First-principles data

The (110) surface of CuTlSe2 (space group I-42d) (8.3 Å film) was studied in HSEsol, where its IP equals 5.5 eV.
V(S)× in pyrargyrite (Ag3SbS3) (space group R3c, rhombohedral) (28 atoms per supercell, pure elements as reference) was studied in DFT (PBE), where its energy of formation equals 1.5 eV.
Within DFT (PBE), V(O)× (site 6 of 6) in Ti3SrBa2O9 (space group P4mm, tetragonal) (periodic cell with 30 atoms) (remark: doubtful: the moment doesn't fit the electron count, so bands are partly filled on this k-mesh) is found to have a total magnetic moment per cell of 1.397 Bohr magnetons and a largest single-site spin moment (m_max) of 0.116 Bohr magnetons.
the (10-10) Al2YN3 surface (space group P-3m1, trigonal) (13.4 Å thick) was studied in r2SCAN meta-GGA (remark: doubtful: it includes the strain energy of another functional's geometry), where its γ_surf equals 2.0 J m-2.
the (11-20) ZnCdS2 surface (space group R3m, rhombohedral) (7.9 Å thick) was studied in HSE06 hybrid DFT, where its calculated energy gap equals 3.1 eV.
Within DFT (PBE), Nb2SSe3 (space group P3m1, trigonal) (remark: doubtful) is found to have a density of states N(E) averaged over approximately EF ± 0.4 eV of 0.709 states/eV per atom.
the (11-20) YLaO3 surface (space group P3m1, trigonal) (3.8 Å thick) was studied in HSE06@PBE, where its calculated energy gap equals 4.3 eV.
The (10-11) surface of ilmenite CdTiO3 (space group R-3) (8.7 Å film) was studied in DFT (PBEsol), where its IP equals 6.2 eV.
The (11-20) surface of HgZnS2 (space group R3m) (7.9 Å film) was studied in r2SCAN meta-GGA, where its γ_surf equals 0.3 J m-2.
The (100) surface of Ba2CaB2O6 (space group C2/m) (8.4 Å film) was studied in PBE+D3(BJ) (remark: doubtful: it includes the strain energy of another functional's geometry), where its γ_surf equals 1.2 J m-2.
P(Se) in RuTeSe (space group Pmn21, orthorhombic) (substituted fraction x = 1/8) was studied in DFT (PBEsol), where its unit cell dimension a equals 3.841 Å, its lattice constant b equals 6.160 Å, its c equals 5.080 Å, its average distance from the impurity site to the 4 nearest atoms equals 2.445 Å and its lattice volume change on a per-atom basis equals -0.949 %.
Within HSE06@PBE, a sheet of BiSbSeTe2 (space group R3m, rhombohedral) (1-layer-thick film) is found to have a calculated energy gap of 1.4 eV.
the (11-20) AlGa2SbAs2 surface (space group P3m1, trigonal) (8.3 Å thick) was studied in DFT (PBEsol), where its electron affinity χ equals 4.1 eV.
Al2InF9 (space group P-3m1) was studied in DFT (PBEsol) (remark: doubtful), where its hole conductivity effective mass (directional harmonic mean) equals 2.574 m₀.
V(O)× (site 5 of 5) in SiO2 (space group C2, monoclinic) (36-atom host supercell, O-rich regime) was studied in DFT (PBE) (remark: doubtful: it includes the strain energy of another functional's geometry), where its energy of formation equals 5.2 eV.
Within PET-OMat-S (machine-learned potential), the (1 0 0) SnNi3 surface (space group Pmmn, orthorhombic) (8.4 Å thick) is found to have a γ_surf of 1.4 J m-2.
Experimentally, InAs (phase not stated) has an electron affinity of 4.9 eV (vacuum-cleaved surface). Within HSE06+D3(BJ), the (10-10) 2H-InAs surface (7.4 Å thick) is found to have an electron affinity χ of 3.8 eV.
Within r2SCAN meta-GGA, Al2Ga2SiO8 (space group C2/m) is found to have a calculated largest gap near EF of 3.815 eV and a calculated energy separation between the highest filled and lowest empty states of 3.815 eV.
In3P2Sb (space group Pm) was studied in DFT (PBEsol), where its formation energy per atom equals -0.1 eV atom⁻¹.
Within DFT (PBE), the (0 1 0) AlGa3As4 surface (space group Cm, monoclinic) (5.9 Å thick) is found to have an electron affinity χ of 4.4 eV.
the (1 1 0) AlGaN2 surface (space group P4/mmm, tetragonal) (4.1 Å thick) was studied in HSE06@PBE, where its calculated direct band gap equals 3.053 eV.
A (11-20) film of VB2 (about 8 Å thick, with Cr for the outermost V) was studied in WC, where its magnetization M equals 0.2 μ_B/atom.
Within SevenNet-0 (machine-learned potential), B(As)× (site 4 of 5) in Ga3B2As5 (space group Cm, monoclinic) (30 atoms per supercell, pure elements as reference) is found to have an energy of formation of 2.6 eV.
Within WC, the (0 0 1) TiCu4S4 surface (space group I-42m, tetragonal) (10.5 Å thick) is found to have an IP of 5.8 eV.